First-principles data

- AuPdPtV (P4mm, No. 99): r2SCAN unscreened plasma frequency 4.95 eV, Fermi-surface rms average of vF 4.25 ×10⁵ m/s, resistivity–mean free path product (ρλ) 9.43 ×10⁻¹⁶ Ω m², ωp,min 2.68 eV, largest principal value of ωp 5.76 eV, resistivity × MFP along the best axis 7.10 ×10⁻¹⁶ Ω m²
- KO12PS2Sb2 (P-1, No. 2): r²SCAN shifted to the HSE06 gap n∞ 1.75, optical dielectric constant 3.07, refractive index n (λ = 589 nm) 1.78, long-wavelength refractive-index anisotropy 0.076, birefringence at 589 nm 0.084, νd 40
- Fe2GdO5Ra (P4/mmm, No. 123): r²SCAN+U magnitude of the Gd spin magnetic moment with spin-orbit coupling 6.87 Bohr magnetons, magnitude of the Fe spin magnetic moment with spin-orbit coupling 3.69 Bohr magnetons
- BGaNbTa (P-3m1, No. 164): r2SCAN main component Vzz of the EFG tensor at Ta 9.03 ×10²¹ V/m², EFG asymmetry parameter η at the Ta site 0.00, magnitude of the Ta quadrupole coupling constant 692 MHz, highest Ta NQR frequency 148 MHz, main component Vzz of the EFG tensor at Nb 3.84 ×10²¹ V/m², EFG asymmetry parameter η at the Nb site 0.00
- AuGe2LaMn (I-4m2, No. 119): r2SCAN magnetization M 0.83 μB per atom
- Rh2SnTe (P21/c, No. 14): r2SCAN ΔEf -0.44 eV atom⁻¹
- RbCdPdBr6 (C2): HSE06 calculated lowest direct bandgap 1.67 eV
- LiIrF5 (C2/c): HSE06 calculated lowest direct bandgap 2.31 eV